NaYbP2S6 (space group P-1) by vdW-DF3-opt2 → spin moment of Yb 0.52 μB